First-principles data

We ran PBEsol on HSE06 geometries on a Si dangling bond (backed by three C) (charge 0; spin moment 1 μB; 0.7 Å into the 4H-SiC from the interface at the Si face (0001) of 4H-SiC; nearest its centre are Si at 0.0 Å, C at 1.9 Å and C at 1.9 Å) in a stack of nitrided 4H-SiC/SiO<sub>2</sub> stack with (0001) and (000-1) interfaces (remark: atoms' shifts narrowly missed their lab check; one small model of the interface) and found that its initial-state Si 2p BE with the defect minus that without it, for one atom 0.0 Å from the defect center is 0.16 eV, its defect-induced initial-state C 1s binding-energy shift averaged over 2 atoms 1.9 Å from the defect center (lower-valued of 2 site types at that distance) is 0.08 eV, its defect-induced initial-state C 1s binding-energy shift for one atom 1.9 Å from the defect center (higher-valued of 2 site types at that distance) is 0.13 eV, its change in Si 2p binding energy on introducing the defect (initial-state model, 2-atom average at 3.0 Å from the defect centre) is 0.01 eV, its change in Si 2p binding energy on introducing the defect (initial-state model, 6-atom average at 3.1 Å from the defect centre) is 0.00 eV and its initial-state Si 2p BE with the defect minus that without it, for one atom 3.2 Å from the defect center is 0.00 eV. When the dissociation step *CH<sub>3</sub>NH<sub>2</sub> → *CH<sub>3</sub> + *NH<sub>2</sub> on the (100) facet of CoSi terminated by both Co and Si is calculated with optB88-vdW//rev-vdW-DF2 (remark: not checked against measurements), the reaction energy E<sub>rxn</sub>, non-interacting separate adsorbates is -0.36 eV. When the ligand transfer O* + NbF5 → O-NbF4* + F*, which hands F to a top Si atom (originally bonded to 4 O) on amorphous SiO<sub>2</sub> at a free-OH density of 1.4 nm⁻² (A = 1.45 nm² per surface cell) is calculated with transition-state theory on HSE06-D3(BJ)//r2SCAN+rVV10 (remark: not checked against measurements; a lower path may exist; one patch of a glass that a learned potential made; the site is in a strained three-membered ring; the surface is metastable, as it has a lower form), the log10(rate/s⁻¹) per free site, from the gas at 1 Torr and 150 °C is -3.9, the log10(rate/s⁻¹) per free site, from the gas at 1 Torr and 250 °C is -3.5, the log10(rate/s⁻¹) per free site, from the gas at 1 Torr and 350 °C is -3.1, the log10 of the first-order rate constant in s⁻¹ for reaction of the adsorbed reactant at 150 °C is -2.3, the log10 of the first-order rate constant in s⁻¹ for reaction of the adsorbed reactant at 250 °C is 0.3 and the log10 of the first-order rate constant in s⁻¹ for reaction of the adsorbed reactant at 350 °C is 2.1. When the helium–tantalum neutral-atom pair in isolation (lowest electronic state identified) is calculated with scalar-relativistic r2SCAN, the ΔE from the lowest to the next-lowest electronic configuration found at R = 0.6 Å is 0.40 eV, the ΔE from the lowest to the next-lowest electronic configuration found at R = 0.7 Å is 0.26 eV, the ΔE from the lowest to the next-lowest electronic configuration found at R = 0.8 Å is 0.24 eV, the ΔE from the lowest to the next-lowest electronic configuration found at R = 0.9 Å is 0.31 eV, the ΔE from the lowest to the next-lowest electronic configuration found at R = 1 Å is 0.44 eV and the ΔE from the lowest to the next-lowest electronic configuration found at R = 1.1 Å is 0.37 eV. We ran HSE06 on wurtzite AlN doped with Mg on 18.8% of cation sites and charge-compensated by vacancies on 6.25% of the N sites (zero pressure, one Al<sub>39</sub>Mg<sub>9</sub>N<sub>45</sub> SQS) (remark: the same calculation in r2SCAN+rVV10 missed its lab check) and found that its kt² is 14.2 %. We ran transition-state theory on HSE06-D3(BJ)//r2SCAN+rVV10 on the reaction O-H* + MoO2Cl2 → O-MoO2Cl* + HCl at a full inhibitor layer of 1,3-diisopropylimidazol-2-ylidene (bound by IiPr → IiPr*; 0.9 per nm²) on amorphous Al<sub>2</sub>O<sub>3</sub> surface with an OH density of 7.2 nm⁻² (A = 1.11 nm², P = 10 Pa) (remark: not checked against measurements; one patch of a glass that a learned potential made; the slab has a lower form; with estimated vibrations) and found that its Arrhenius activation energy of the reaction from the adsorbed state at 400 °C is 0.79 eV, its log10(k/s⁻¹) from the adsorbed state at 400 °C is 7.3, its log10 of the reverse rate constant in s⁻¹ at 400 °C is 7.0, its Arrhenius activation energy for desorption of the gaseous product at 400 °C is 0.68 eV, its log10 of the desorption rate constant of the gaseous product in s⁻¹ at 400 °C is 10.1 and its log10 γ (γ = reaction probability per collision) at 400 °C is 0.0. We ran HSE06 on r2SCAN geometries on an In atom (neighbours O at 2.02, 2.11, 2.11, 2.18 and 2.34 Å; nearest metal Ga at 2.90 Å; 2.34 Å from the defect) at an O vacancy (charge +1; the missing O was bonded to 3 In and 1 Zn; nearest metals Zn at 1.8 Å, In at 2.0 Å, In at 2.3 Å, In at 2.5 Å and Ga at 3.6 Å) in amorphous InGaZnO<sub>4</sub> (remark: not checked against measurements; a learned potential made the glass; this method's Ga and In couplings were 30 to 70% too small in two measured radicals; the isotropic part lacks core polarization; this form is never the stable one in HSE06) and found that its Fermi contact term for ¹¹⁵In is 289 MHz, its principal ¹¹⁵In hyperfine coupling constant of least magnitude is 272 MHz, its A<sub>mid</sub>(¹¹⁵In) (hyperfine principal value of intermediate magnitude) is 273 MHz and its ¹¹⁵In hyperfine interaction along the principal axis of strongest coupling is 322 MHz. We ran LAK on r2SCAN geometries on an O vacancy (charge +1; the missing O was bonded to 4 Zn; nearest metals Zn at 1.7 Å, Zn at 2.0 Å, Zn at 2.4 Å, Zn at 2.5 Å and Zn at 3.4 Å) in amorphous InZnO_x (In/Zn = 1/3) (remark: not checked against measurements; a learned potential made the glass; this form is never the stable one in HSE06) and found that its standard deviation σ of the entire In, Ga and H hyperfine pattern in ESR is 14.9 mT, its rms EPR linewidth ΔB<sub>rms</sub> (whole pattern, In, Ga and H hyperfine structure, top-contributing nucleus left out) is 8.1 mT and its PR_spin (fraction of cell, ≈150 atoms) is 0.073. When F interstitial migration in cubic W (tungsten) [Pm-3n, cubic] is calculated with RPBE + harmonic transition-state theory on rescaled r2SCAN geometries and vibrations (remark: not checked against measurements), the log₁₀[D(100 °C)/(m² s⁻¹)] is -13.6, the log₁₀[D(400 °C)/(m² s⁻¹)] is -10.5, the log₁₀[D(800 °C)/(m² s⁻¹)] is -9.1, the diffusion activation energy Q (from the slope of the Arrhenius plot at 400 °C) is 0.50 eV and the log10 D<sub>0</sub> (D<sub>0</sub> in m²/s, T = 400 °C) is -6.7. We ran PBEsol ΔSCF on r2SCAN+rVV10 geometries on an O atom (in CHO2; bonded to H and C) of reacted HCOOH (split into CHO2 (on Al and Ru) and H (on Ru)) on clean (110)-oriented RuAl surface (adsorbate coverage of 1.00 per nm²) (remark: its lab check passed, but had no case like this; other products may be lower) and found that its O 1s core-level binding energy relative to E<sub>F</sub> (calibrated against one experimental peak) is 532.80 eV. We ran r2SCAN+rVV10 on a slab model of the orthorhombic Pca21 HfO<sub>2</sub> (011) surface (free-standing, 8 cation layers) (polarization along c, 1 F⁻ adsorbed on the positive surface and 1 O replaced by F on the negative surface per 37 Å² cell) (remark: not checked against measurements) and found that its ⟨d<sub>M</sub>–F⟩ for μ_2-F at the negative polar surface is 2.19 Å, its average Bader charge of F bonded to 2 cations at the negative polar face is -0.78 e, its ⟨d<sub>M</sub>–O⟩ for μ_2-O at the negative polar surface is 2.02 Å, its average Bader charge of O bonded to 2 cations at the negative polar face is -1.27 e, its ⟨d<sub>M</sub>–O⟩ for μ_3-O at the negative polar surface is 2.11 Å and its average Bader charge of O bonded to 3 cations at the negative polar face is -1.31 e. When Al substituting for Rh at the (110) antiphase boundary in cubic RhAl (rhodium aluminide) [Pm-3m, cubic] (R = 1/2[1-11], after in-plane sliding away from the ideal structure) is calculated with r2SCAN (remark: not checked against measurements), the ΔE<sub>seg</sub> (site adjacent to the fault plane, nearest position, negative = segregation favored) is -1.397 eV. We ran r2SCAN on an O atom (bonded to 2 Ga and 1 Zn at 1.83 to 1.93 Å) in amorphous Ga-Zn oxide (Ga:Zn = 2:1) (defect-free, quenched sample 2) (remark: such values missed their lab check; a learned potential made the glass) and found that its ¹⁷O quadrupole coupling C_Q (eQV_zz/h) is 4.60 MHz and its asymmetry parameter η of the electric field gradient tensor is 0.14. When a Mg–vacancy defect pair (MgTi–VO) in anatase (titanium dioxide) (charge 0, atom: O with 2 Ti at 1.88 Å and 1 Mg at 2.01 Å, 2.0 Å from the defect) is calculated with r2SCAN ΔSCF (remark: such values missed their lab check), the O 1s binding energy shift with respect to the pristine bulk is -0.33 eV, the initial-state contribution to the O 1s core-level shift relative to the perfect crystal is -0.46 eV and the final-state term of the O 1s CLS (referenced to the defect-free bulk) is 0.13 eV. We ran TASK on r2SCAN+rVV10 geometries on a shorted PbTiO<sub>3</sub> FeCAP (P4mm phase, (001) orientation) with SrO-terminated SrRuO<sub>3</sub>(001) on both sides (17 cation planes with TiO<sub>2</sub> outermost, ε<sub>biaxial</sub> = -1%, SrRuO<sub>3</sub> (Pm-3m perovskite) strained to the film's in-plane cell, sharp-interface monodomain model) (remark: the same calculation in r2SCAN+rVV10 missed its lab check; sensitive to spin; carriers spilled into the film in r2SCAN+rVV10, so barriers and fields reflect a pinned band edge, not the interface; includes any change in the interface's bonding) and found that its change in electron barrier height on polarisation reversal (pointing away from the electrode minus towards it) is 2.02 eV. We ran HSE06 on r2SCAN geometries on an O atom (bonded to 2 In and 2 Zn; 3.17 Å from the defect) at interstitial H (charge -1; as H on metal; nearest metals Zn at 1.7 Å, In at 1.9 Å, In at 2.9 Å, Zn at 3.1 Å and In at 3.5 Å) in a-InGaZnO (In:Ga:Zn = 5:1:3) (remark: such values missed their lab check; a learned potential made the glass; usually not the lowest form at this charge; includes a lasting rearrangement of the glass) and found that its ¹⁷O quadrupole coupling C_Q (eQV_zz/h) is 2.37 MHz. We ran HSE06 on an Al–Ga defect pair (AlSi–GaSi) in diamond cubic silicon (energetically preferred configuration in each charge state) (remark: the pair may not be bound; a charge isn't stable at this strain) and found that its defect level (-1/-2) above E<sub>v</sub> with +2% biaxial strain in the (001) plane, in the energetically preferred orientation is 0.816 eV. When a Si atom (bonded to 1 H at 1.46 Å, 1 O at 1.64 Å and 2 Si at 2.33 to 2.35 Å; 0.7 Å into the Si0.75Ge0.25 from the interface) in a stack of film of SiO<sub>2</sub> on (001) Si<sub>0.75</sub>Ge<sub>0.25</sub> fully strained to Si is calculated with PBEsol ΔSCF on HSE06 geometries (remark: atoms' shifts narrowly missed their lab check; one small model of the interface; the alloy is an ordered stand-in; the frozen core made Si's shifts 12% too large in test molecules), the Si 2p core-electron binding energy shift (ΔCEBE), with the Si<sub>0.75</sub>Ge<sub>0.25</sub> interior average set to zero is 0.78 eV, the ΔE<sub>B</sub>(Si 2p, initial state) relative to the Si<sub>0.75</sub>Ge<sub>0.25</sub> interior mean is 0.18 eV and the screening contribution to the Si 2p binding energy shift relative to the average in the Si<sub>0.75</sub>Ge<sub>0.25</sub> interior is 0.60 eV. We ran r2SCAN+rVV10 + transition-state theory with a kT/h prefactor on a regular Al-O bond near the interface of amorphous Al2O3 on amorphous InGaZn4O7 (1.3 Å into the amorphous Al2O3 from interface 2, total charge 0, reaction: Al-O + H2 → Al-H + H-O) (remark: one path at one site in one model; more than one step, with one saddle converged; not checked against measurements) and found that its order of magnitude, log10(k/s⁻¹), of the forward rate with zero-point vibrational energy correction at 125 °C is -20.6, its order of magnitude, log10(k/s⁻¹), of the forward rate with zero-point vibrational energy correction at 400 °C is -6.7, its log10 k_−1 (k_−1 in s⁻¹, reverse step, ZPE-corrected) at 125 °C is 6.7 and its log10 k_−1 (k_−1 in s⁻¹, reverse step, ZPE-corrected) at 400 °C is 9.4. When cubic Al (aluminum) [Fm-3m, cubic] (uniaxial tension along [111] superimposed on a constant hydrostatic pressure of 4 GPa, other stress components relaxed, stress and strain relative to the hydrostatic state) is calculated with r2SCAN (remark: past the first instability in r2SCAN), the transverse strain ε<sub>⊥</sub> orthogonal to [1-10] and the load under an applied tensile strain of 17.5% is -2.8 %, the transverse strain ε<sub>⊥</sub> orthogonal to [1-10] and the load under an applied tensile strain of 20% is -3.0 %, the transverse strain ε<sub>⊥</sub> orthogonal to [1-10] and the load under an applied tensile strain of 22.5% is -3.2 %, the transverse strain ε<sub>⊥</sub> orthogonal to [1-10] and the load under an applied tensile strain of 25% is -3.4 %, the transverse strain ε<sub>⊥</sub> orthogonal to [1-10] and the load under an applied tensile strain of 27.5% is -3.5 % and the transverse strain ε<sub>⊥</sub> orthogonal to [1-10] and the load under an applied tensile strain of 30% is -3.7 %. We ran r2SCAN on dissolved Pd in TiN [Fm-3m] (rich limits set by the pure elements or spontaneous vacancies, ignoring other compounds) (remark: not checked against measurements) and found that its Q<sub>int</sub> (equilibrium, Ti-rich, from the most stable site) is 6.73 eV and its Q<sub>int</sub> (equilibrium, N-rich, from the most stable site) is 7.68 eV. When the aqueous equilibrium [In(H2O)6]³⁺ + C6H5O7³⁻ ⇌ [In(C6H5O7)(H2O)3] + 3 H2O (ligand, in any protonation state: citrate) is calculated with ωB97M-V/SMD//B3LYP-D4 with no outer waters (remark: this method missed its lab check; the method's mean absolute error on like measurements is 8.1 log units), the log stability constant (log₁₀ K) at 25 °C is 30.0 and the ΔG°_rxn(25 °C) is -171.4 kJ mol⁻¹. We ran ωB97M-V without VV10//ωB97X-D3(BJ) on gaseous Cu(nacnac)(PH3) (name: (N,N'-dimethyl-2,4-pentanediiminato)(phosphine)copper) (remark: not checked against measurements) and found that its mean electronic polarisability at zero frequency is 24.5 Å3. When a vacancy of Zn next to interstitial H in wurtzite ZnO [P63mc] (charge -1) is calculated with r2SCAN (remark: such values missed their lab check), the O 1s XPS binding energy shift from the pristine host (initial-state approximation, one atom 1.5 Å away from the defect center) is 0.70 eV, the mean initial-state O 1s binding energy shift of 3 atoms at 2.3 Å from the defect centre, relative to the pristine crystal is -1.41 eV and the O 1s XPS binding energy shift from the pristine host (initial-state approximation, one atom 3.2 Å away from the defect center) is -0.38 eV.